GeSi5 (Imm2), (100) surface, 5.8 Å film, hydrogen-capped; PBE; surface energy referenced to the bulk and molecular H2 0.134 J/m²